DFT results

- AgAu2In2Sn3 (P-4m2, no. 115): DFT-r2SCAN lowest optical phonon at the zone centre (negative if imaginary) -27.92 cm⁻¹
- Cu2S5Sr2Th (C2/m, no. 12): DFT-HSE06 lowest optical phonon at the zone centre (negative if imaginary) 48.25 cm⁻¹
- CuPd2Zn (P4mm, no. 99): r2SCAN+rVV10 (remark: doubtful: it relaxed to a cell whose proportions differ from the given one's by over 8%) lowest optical phonon at the zone centre (negative if imaginary) 128.6 cm⁻¹
- ordered Hf0.25Zr0.75Br2 (R3m, no. 160), with the lattice vectors of HfZr3Cl8: r2SCAN+D3(BJ) lowest optical phonon at the zone centre (negative if imaginary) 112.8 cm⁻¹
- Al3W (P4/mmm, no. 123): DFT-PBEsol lowest optical phonon at the zone centre (negative if imaginary) 87.87 cm⁻¹
- Ge4Mg2S3Se3 (Cm, no. 8): MACE-MPA-0 (machine-learned potential) lowest optical phonon at the zone centre (negative if imaginary) -28.30 cm⁻¹
- C3HfNb2 (Immm, no. 71): DFT-HSE06 lowest optical phonon at the zone centre (negative if imaginary) 164.2 cm⁻¹
- In2Te5 (I4/m), -4.5% biaxial strain in the (001) plane, other dimensions held: DFT-HSE06 lowest optical phonon at the zone centre (negative if imaginary) 43.46 cm⁻¹